Computed values

When neutral Se_Mo (site 1 of 2) in a sheet of WMo2Se6 (27-atom cell) is calculated with AM05, the E_vac − E_CBM is 4.74 eV.

When a sheet of InSiTe3 is calculated with hybrid DFT (HSE06), the E_vac − E_CBM is 4.23 eV.

When the (10-11) surface of YBiO3 [R-3] (9.8 Å film) is calculated with WC, the E_vac − E_CBM is 2.93 eV.

When the (110) surface of AlVO4 [Cmcm] (9.1 Å film) is calculated with hybrid DFT (HSE06), the E_vac − E_CBM is 6.04 eV.

When the (110) surface of In2AsSb [I-42d] (13.4 Å film) is calculated with hybrid DFT (HSE06), the E_vac − E_CBM is 3.95 eV.

When a (111) film of ordered Mg2Si0.25Sn0.75 (about 12 Å thick, with Cd for the outermost Mg) is calculated with HISS+SOC, the E_vac − E_CBM is 3.60 eV.

When a sheet of InSeF [C2/m] (2 layers) is calculated with HSE06+D3, the E_vac − E_CBM is 4.11 eV.

We ran hybrid DFT (HSE06) on the (010) surface of Mg2SSe [Pmmn] (10.6 Å film) and found that its E_vac − E_CBM is 2.68 eV.

When a sheet of Hf2SnS5Se [Cm] (1 layer) is calculated with mTASK, the E_vac − E_CBM is 4.98 eV.

When a sheet of LuScS2Br2 [Pmm2] (1 layer) is calculated with r2SCAN+D3(BJ) (remark: doubtful), the E_vac − E_CBM is 4.43 eV.

We ran vdW-DF3-opt2 on a (110) film of CdSnSb2 (about 14 Å thick, with Bi for the outermost Sb) and found that its E_vac − E_CBM is 4.44 eV.

When neutral V_Te (6-fold site) in a sheet of ordered BiSbS1.5Te1.5 (20-atom cell) is calculated with DFT-PBEsol, the E_vac − E_CBM is 4.68 eV.

When the (001) surface of Pb5Sn2S7 [P-1] (9.2 Å film) is calculated with HSE12s, the E_vac − E_CBM is 3.85 eV.

We ran GAM on a neutral Pt vacancy in a sheet of AcPtI (24-atom cell) and found that its E_vac − E_CBM is 4.12 eV.

We ran DFT-PBEsol on the (11-20) surface of CuGePS [R3m] (7.5 Å film) and found that its E_vac − E_CBM is 4.79 eV.

When a sheet of AgPbI3 [Cmc21] (1 layer) is calculated with HSE12s, the E_vac − E_CBM is 3.67 eV.